At the HSE06 level, LaIr3Zn2 [P6/mmm] shows an average DOS within approximately ±0.2 eV of the Fermi level of 0.445 states/eV per atom. According to r2SCAN, Rh₂Al₂Sn [No. 164] (at the lattice parameters of Rh₂In₂Sn) has an average DOS within approximately ±0.2 eV of the Fermi level of 0.452 states/eV per atom. According to LDA, Zr₂Sn [No. 140] has an average DOS within approximately ±0.2 eV of the Fermi level of 0.556 states/eV per atom, a G_H of 71.86 GPa, a Hill-averaged Young's modulus of 179.1 GPa, a single-crystal elastic constant C11 of 185.6 GPa, a single-crystal elastic constant C12 of 73.34 GPa and a single-crystal elastic constant C13 of 80.79 GPa. At the TPSS level, Sc₃As₂S [No. 71] shows an average DOS within approximately ±0.2 eV of the Fermi level of 0.297 states/eV per atom. According to HSE06, AgCuAl [P-3m1] (on the lattice of PtCuAl) has an average DOS within approximately ±0.2 eV of the Fermi level of 0.163 states/eV per atom. According to r2SCAN, ZnCo₃Al₂ [No. 123] has an average DOS within approximately ±0.2 eV of the Fermi level of 0.308 states/eV per atom, an intraband plasma frequency ω_p (isotropic average) of 4.159 eV, a Drude plasma frequency for light polarized in the basal plane of 4.432 eV, a bare c-axis plasma frequency ω_p,c of 3.551 eV, a direction-averaged ρλ of 14.83 10⁻¹⁶ Ω m² and a basal-plane ρλ of 12.95 10⁻¹⁶ Ω m². At the SCAN level, beta-PdCu ((111) biaxial strain, ε = -0.5%) shows an average DOS within approximately ±0.2 eV of the Fermi level of 0.891 states/eV per atom, a mean Fermi velocity ⟨v_F⟩ of 3.305 10⁵ m/s, an E(ε) − E(0) of 1.129 meV/atom and an average in-plane stress (tensile positive) of -1.902 GPa. According to r2SCAN, KSmSe2 [R-3m] has an average DOS within approximately ±0.2 eV of the Fermi level of 1.261 states/eV per atom, a mean Fermi velocity ⟨v_F⟩ of 0.481 10⁵ m/s, a spin polarisation of the electronic states near the Fermi level of 99.38 % and a highest spin magnetic moment among all atomic sites of 5.276 μB. At the LDA level, TaMo₃C₂N₂ [No. 156] shows an average DOS within approximately ±0.2 eV of the Fermi level of 0.302 states/eV per atom. At the LDA level, LiAuSn [No. 194] shows an average DOS within approximately ±0.2 eV of the Fermi level of 0.229 states/eV per atom. According to r2SCAN+D3(BJ), Ti₃Pd₂Zn [No. 99] has an average DOS within approximately ±0.2 eV of the Fermi level of 0.649 states/eV per atom, a spin polarisation of the electronic states near the Fermi level of 4.47 % and a highest spin magnetic moment among all atomic sites of 0.729 μB. According to MS-B86bl, Be₂Zr [No. 191] has an average DOS within approximately ±0.2 eV of the Fermi level of 0.611 states/eV per atom and a mean Fermi velocity ⟨v_F⟩ of 4.242 10⁵ m/s. According to GAM, TiNi₃ [No. 221] (at the lattice parameters of TiRh₃) has an average DOS within approximately ±0.2 eV of the Fermi level of 1.145 states/eV per atom, a mean Fermi velocity ⟨v_F⟩ of 1.147 10⁵ m/s and a highest spin magnetic moment among all atomic sites of 0.000 μB. According to HSE12s, NiSnSb [No. 31] has an average DOS within approximately ±0.2 eV of the Fermi level of 0.266 states/eV per atom. At the PBEsol level, Ti₂ZrVGe₂ [No. 115] ((001) biaxial strain, ε = -1%) shows an average DOS within approximately ±0.2 eV of the Fermi level of 0.841 states/eV per atom, an E(ε) − E(0) of 2.672 meV/atom and an average in-plane stress (tensile positive) of -2.767 GPa. According to r2SCAN-L, InGa3P2Sb2 [Pm] (-1.5% uniaxial strain along [100]) has an average DOS within approximately ±0.2 eV of the Fermi level of 0.032 states/eV per atom.